First-principles data

a regular Ge-Ge bond near the interface of GeO2 on Ge(001), 1.1 Å into the Ge from interface 1, total charge 0, reaction: Ge-Ge + HF → Ge-F + H-Ge; HISS (remark: one path at one site in one model; not checked against measurements); initial-state energy on the reaction path, measured from the bare neutral site and isolated HF -0.12 eV; apparent reaction barrier measured from the isolated neutral site and gaseous HF 2.66 eV; E_FS − E(site⁰) − E(HF, gas) 1.28 eV
amorphous phase of In-Ga-Zn-O with 3:2:1 cation stoichiometry, In atom (bonded to 5 O; 2.87 Å from the defect) at interstitial H (charge +1; as a hydroxyl; nearest metals Ga at 2.4 Å, In at 2.6 Å, In at 2.9 Å, In at 2.9 Å and In at 3.1 Å); r2SCAN (remark: not checked against measurements; a learned potential made the glass; includes a lasting rearrangement of the glass; without the cell's charged background, about 0.2 eV higher per unit of positive charge; with the core hole its sign may differ); initial-state ΔBE(In 1s) vs. the In mean in the defect-free film 0.24 eV; initial-state indium 1s core-electron binding energy minus that of the same atom without the defect 0.13 eV
isolated P⁰–Br⁰ atom pair, lowest-energy spin-unrestricted solution found; scalar-relativistic r²SCAN; spin-squared expectation value ⟨S²⟩ at 1.8 Å 2.01; spin-squared expectation value ⟨S²⟩ at 2 Å 2.01
SiO₂/Si(001) (model 2), Si atom (bonded to 1 O at 1.66 Å and 3 Si at 2.33 to 2.47 Å; 1.4 Å from the defect's centre; 0.3 Å into the amorphous SiO2 from the interface) at an O vacancy (charge 0; 1.4 Å into the amorphous SiO2 from the interface) in a stack; PBEsol ΔSCF on HSE06 geometries (remark: atoms' shifts narrowly missed their lab check; one small model of the interface; the frozen core made Si's shifts 12% too large in test molecules); Si 2p binding energy shift with respect to the same atom without the defect -0.56 eV; initial-state contribution to the Si 2p core-level shift relative to the same atom without the defect -0.24 eV; final-state relaxation contribution to the Si 2p BE shift vs. the same atom with no defect -0.32 eV
perovskite SrHfO3 with 1 Sc for Hf and 1 interstitial H in 8 formula units, lowest arrangement found, stress-free, space group P1, pseudocubic axes a ≤ b ≤ c, single domain at 0 K and fixed strain; PBEsol (remark: the same calculation in r2SCAN+rVV10 missed its lab check); average static permittivity ⟨ε_s⟩ 28.4; static dielectric constant ε_0 in the a direction 26.2; b-axis static dielectric constant 27.9; total (ionic + electronic) dielectric constant in the c direction 31.2
clean Ir(111), adsorbed product of the step RuCp2 → Ru(C5H5)* + C5H5*, surface coverage 0.98 nm⁻²; r²SCAN on r²SCAN+rVV10 geometries (remark: the product may have lower forms); work function Φ of the adsorbate/substrate system 3.94 eV
reaction Ru(acac)* + H* → Ru* + Hacac* on Al-terminated RuAl(100), Hacac: acetylacetone (enol), acac: acetylacetonate; harmonic transition-state theory on optB88-vdW//rev-vdW-DF2 (remark: the same calculation in rev-vdW-DF2 missed its lab check on barriers; the barrier may be far too high, as the path may not begin at the reactant's lowest pose; only an estimate, as no saddle converged); 200 °C forward rate constant per site at unit coverages, log10(k/s⁻¹) -6.6; 300 °C forward rate constant per site at unit coverages, log10(k/s⁻¹) -3.0; 400 °C forward rate constant per site at unit coverages, log10(k/s⁻¹) -0.5; base-10 logarithm of the per-site reverse rate constant in s⁻¹ at 300 °C and unit coverages 3.4
AlIr [Pm3̄m], aluminum atoms randomly occupying iridium lattice sites, 6% of Ir sites, equivalent to 2.8 per 100 total lattice sites, no thermal vibrations, isotropic average; r²SCAN + Kubo-Greenwood on PBEsol geometries (remark: not checked against measurements; over 15% unsure, as the sampled cells differ; the extrapolation to zero broadening is over 20% unsure; spin-orbit coupling, which is left out, would probably raise it); residual resistivity ρ_0 46.9 micro-ohm cm; concentration-normalised residual resistivity of the defects 17 μΩ cm per % of sites
stepped silicon (001)-(2×1) surface, rebonded SB edge structure, all other surface sites capped by H, reaction AsH2* + H* → AsH* + H2(g) (elimination from an adsorbed fragment; the group's H leaves with the other site's H) at two neighbouring rebonded atoms at a step's foot (Si-AsH2 and Si-H), cell cross-section 4.73 nm² parallel to the surface; transition-state theory on RPBE//r²SCAN+rVV10 (remark: not checked against measurements; a spin crossing wasn't calculated); log10[k(400 °C)/s⁻¹] -0.2; log10[k(600 °C)/s⁻¹] 3.2; log10[k(800 °C)/s⁻¹] 5.3; log10[k(1000 °C)/s⁻¹] 6.8
an isolated pair of neutral Ar and V atoms, lowest electronic state found, the interaction energy over the bare nuclei's repulsion; scalar-relativistic r²SCAN (remark: not checked against measurements); screening function at an interatomic distance of 0.2 Å 0.268; screening function at an interatomic distance of 0.25 Å 0.214; screening function at an interatomic distance of 0.3 Å 0.169; screening function at an interatomic distance of 0.35 Å 0.134; screening function at an interatomic distance of 0.4 Å 0.108; screening function at an interatomic distance of 0.45 Å 0.0883
the aqueous conversion of [Zn(NH3)5]²⁺ (trigonal bipyramidal, singlet) to [Zn(NH3)5(H2O)]²⁺ (octahedral, singlet), balanced by liquid water; PBE0-D3(BJ)/SMD//B3LYP-D4 with no outer waters (remark: not checked against measurements); standard Gibbs free energy change at 25 °C 11.9 kJ/mol
NH₂ adsorbate on OH/NH-terminated β-Si₃N₄(0001) (6.0 OH nm⁻², 6.0 NH nm⁻²), non-dissociative adsorption, θ = 0.67 nm⁻²; r²SCAN+rVV10 (remark: not checked against measurements; the surface is metastable, as it has a lower form); adsorption energy E_ads (negative = exothermic) -0.55 eV
Ta(CH3)2Cl adsorbed on Si-terminated TaSi2(10-12); optB88-vdW//rev-vdW-DF2 (remark: the same calculation in rev-vdW-DF2 missed its lab check; the surface itself rearranges); ΔE_form (ref. Ta(s), CH₄(g), HCl(g), H₂(g)) -0.61 eV
CH3C(CH2)NCH adsorbed on Si-terminated CoSi2(111); optB88-vdW//rev-vdW-DF2 (remark: the same calculation in rev-vdW-DF2 missed its lab check); formation energy relative to CH₄(g), NH₃(g) and H₂(g) 4.17 eV
Sc-doped wurtzite AlN with Sc on 41.7% of cation sites, (0001) film, +2% biaxial strain, one Al₂₈Sc₂₀N₄₈ SQS; r2SCAN (remark: the same calculation in r2SCAN+rVV10 missed its lab check; functionals disagree widely); electromechanical coupling coefficient k_t² 41.5 %
amorphous Ga-Zn oxide (Ga:Zn = 5:1), O atom (neighbours Ga at 1.93 Å (which has 4 O), Ga at 1.94 Å (4 O), Ga at 2.13 Å (4 O), Ga at 2.16 Å (4 O); 1.75 Å from the defect) at an O vacancy (charge +1; the missing O was bonded to 2 Ga and 2 Zn; nearest metals Ga at 2.0 Å, Ga at 2.1 Å, Zn at 2.5 Å, Zn at 2.7 Å and Ga at 3.1 Å); r2SCAN (remark: not checked against measurements; a learned potential made the glass; this form is never the stable one in HSE06); isotropic hyperfine interaction constant of the ¹⁷O nucleus -235 MHz; principal ¹⁷O hyperfine coupling constant of smallest magnitude -225 MHz; intermediate-magnitude ¹⁷O A-tensor principal component -226 MHz; largest-magnitude principal component of the oxygen-17 hyperfine interaction -253 MHz
N vacancy close to the Si₃N₄/Al₀.₂₅Ga₀.₇₅N interface for the two polar orientations of Al₀.₂₅Ga₀.₇₅N, 1.4 Å into the Al0.25Ga0.75N from interface 1, the metal face, (0001), of Al0.25Ga0.75N against Si3N4, total charge +2, reaction: H in the N vacancy → the vacancy + H on a nearby anion; HISS + transition-state theory with a kT/h prefactor (remark: one path at one site in one model; not checked against measurements); log₁₀ of the forward reaction rate (s⁻¹) including zero-point energy at 125 °C -20.0; log₁₀ of the forward reaction rate (s⁻¹) including zero-point energy at 400 °C -6.3
methylated amorphous SiO2 (a model of SiOCH), with 2.8 Si-CH3 and 1.4 OH per nm², tetrakis(dimethylamido)hafnium adsorbed on a full inhibitor layer of bis(dimethylamino)dimethylsilane (bound by SiMe2(NMe2)2 + H* → SiC4H12N* + C2H7N; 0.7 per nm²), 1.45 nm² cell; transition-state theory on r²SCAN+rVV10 (remark: not checked against measurements; one patch of a glass that a learned potential made; the slab may have a lower form; with estimated vibrations); Arrhenius activation energy for molecular desorption (250 °C) 0.70 eV; log10 of the desorption prefactor of the molecularly adsorbed species in s⁻¹ at 250 °C 19.1; base-10 logarithm of the rate constant for desorption of the intact molecule in s⁻¹ at 150 °C 10.7; base-10 logarithm of the rate constant for desorption of the intact molecule in s⁻¹ at 250 °C 12.3
the reaction Al(C2H5)2(dmap)* → Al(C2H5)(dmap)* + C2H5* on Al-terminated θ-CuAl2(001), dmap: 1-dimethylamino-2-propoxide; harmonic transition-state theory on rev-vdW-DF2 (remark: this method missed its lab check on barriers; the barrier may be far too high, as the path may not begin at the reactant's lowest pose); log10 k_fwd (s⁻¹) at 200 °C 2.7; log10 k_fwd (s⁻¹) at 300 °C 4.5; log10 k_fwd (s⁻¹) at 400 °C 5.7; base-10 logarithm of the per-site reverse rate constant in s⁻¹ at 300 °C and unit coverages 2.4; log10 of the reactive sticking coefficient at 300 °C -0.1
an isolated pair of neutral O and Cd atoms, lowest electronic state found, classical scattering by the repulsive part of the potential, by centre-of-mass energy; scalar-relativistic r²SCAN (remark: not checked against measurements); momentum-transport cross section for collisions at 100 eV 2.86 Å²; momentum-transport cross section for collisions at 300 eV 1.69 Å²; momentum-transport cross section for collisions at 1000 eV 0.856 Å²; momentum-transport cross section for collisions at 3000 eV 0.391 Å²
interstitial H in amorphous InGaZnO4 of low density (5.53 g/cm³); DD-PBE0 (remark: a learned potential made the glass; not checked against measurements; in r2SCAN it would probably ionise first at some sites); standard deviation among sites of the lowest barrier to a single H jump between cations, q = -1 0.45 eV
amorphous In-Ga-Zn oxide (In:Ga:Zn = 3:1:1), O atom (bonded to 4 In; 2.63 Å from the defect) at an O vacancy holding one H (charge +1; as H on metal; the missing O was bonded to 3 In; nearest metals In at 2.1 Å, In at 2.1 Å, In at 2.1 Å, Ga at 3.5 Å and In at 3.8 Å); LAK on r²SCAN geometries (remark: such values missed their lab check; a learned potential made the glass); C_Q(¹⁷O) -3.18 MHz
monoclinic (P21/c) Hf0.5Zr0.5O2 with Sc on 6.25% of the cation sites, compensating vacancies on 1.56% of the O sites and uncompensated vacancies on 1.56% of the O sites, stress-free, one quasi-random Hf15Zr15Sc2O62 cell; HSE06 (remark: not checked against measurements); computed bandgap energy (counting any defect levels) 2.3 eV
bimolecular gas-phase insertion step SiH₂ + SiBr₄ → SiH₂BrSiBr₃; transition-state theory with Eckart tunneling on ωB97M-V//ωB97X-D3(BJ) (remark: this method missed its lab check on rates; overstated, as the saddle lies below the reactants; may be far slower at low pressure); log10 of the bimolecular rate constant in cm³/(molecule·s) at 100 °C (high-pressure limit) -12.2; log10 of the bimolecular rate constant in cm³/(molecule·s) at 200 °C (high-pressure limit) -12.5; log10 of the bimolecular rate constant in cm³/(molecule·s) at 300 °C (high-pressure limit) -12.6; log10 of the bimolecular rate constant in cm³/(molecule·s) at 400 °C (high-pressure limit) -12.7